rev-vdW-DF2 predicts that the CHCHCHCHCCC* + O* → CCHCHCHCCC* + OH* step on the (110) surface of Mo (remark: not checked against measurements) has a ΔrE for separately adsorbed species of 0.69 eV.